First-principles data

amorphous In-Ga-Zn-O (In:Ga:Zn = 2:1:2), In atom (bonded to 5 O; to 6 O without the defect; 3.65 Å from the defect) at interstitial H (charge +1; as a hydroxyl; nearest metals Ga at 2.3 Å, Ga at 2.5 Å, Zn at 2.7 Å, Ga at 3.3 Å and In at 3.3 Å) by LAK on r2SCAN geometries (remark: such values missed their lab check, which had only other elements; a learned potential made the glass; includes a lasting rearrangement of the glass) → ¹¹⁵In nuclear quadrupole coupling constant (C_Q) -177 MHz
amorphous InGaZnO4 of low density (4.75 g/cm³), In atom (with a share of the trapped electrons; neighbours O at 2.08, 2.17, 2.27 and 2.54 Å; nearest metal Ga at 2.61 Å; 1.46 Å from the defect) at an O vacancy (charge 0; the missing O was bonded to 2 In and 1 Ga; nearest metals In at 1.5 Å, Ga at 1.9 Å, Zn at 3.0 Å, In at 3.1 Å and Ga at 3.4 Å) by LAK on r2SCAN geometries (remark: such values missed their lab check, which had only other elements; a learned potential made the glass; includes a lasting rearrangement of the glass; the sign means little, as η is near 1) → ¹¹⁵In nuclear quadrupole coupling constant (C_Q) -353 MHz, quadrupolar asymmetry 0.95
amorphous In-Ga-Zn oxide (In:Ga:Zn = 2:2:1), In atom (bonded to 5 O; 2.75 Å from the defect) at interstitial H (charge +1; as a hydroxyl; nearest metals Ga at 2.3 Å, Ga at 2.4 Å, Ga at 2.6 Å, Zn at 2.7 Å and In at 2.7 Å) by LAK on r2SCAN geometries (remark: such values missed their lab check, which had only other elements; a learned potential made the glass; the sign means little, as η is near 1) → ¹¹⁵In nuclear quadrupole coupling constant (C_Q) 114 MHz
amorphous In-Zn-O with In:Zn = 5:1, In atom (bonded to 6 O; 3.99 Å from the defect) at an O vacancy holding one H (charge +1; as H on metal; the missing O was bonded to 3 In and 1 Zn; nearest metals In at 2.0 Å, Zn at 2.5 Å, In at 2.6 Å, In at 2.8 Å and In at 3.0 Å) by r2SCAN (remark: such values missed their lab check, which had only other elements; a learned potential made the glass) → ¹¹⁵In nuclear quadrupole coupling constant (C_Q) -193 MHz, quadrupolar asymmetry 0.22